Calculated properties

Crystal	Symmetry	Case	Theory	Computed band gap [eV]	experiment
lithium gallium nitride	Ia$\bar{3}$, cubic	(110) biaxial strain, ε = -1%	HSE06 hybrid DFT	3.76	unstrained Li3GaN2 (Li3AlN2 type, Ia-3): optical gap = 4.15 eV (298 K, optical absorbance and photoacoustic)
GdCuOSe	P4/nmm, tetragonal	-	r²SCANh	2.53	-
zinc germanium diphosphide	Aem2, orthorhombic	-	LMBJ	0.69	ZnGeP2 (I-42d): band gap = 2.2 eV
USiS	P4/nmm, tetragonal	-	HISS	0.00	-
Ba$_2$CaSe$_3$	P$\bar{3}$m1, trigonal	at the lattice parameters of Ba$_2$CaS$_3$	OFR2	1.73	-
manganous sulfide	I$\bar{4}$m2, tetragonal	-	HSE03	3.32	-
SrMgSn$_2$Se$_4$	Cmmm, orthorhombic	-	HSE06 hybrid DFT	0.00	-
IrNi$_4$Ag	P3m1, trigonal	-	PBEsol+SOC	0.00	-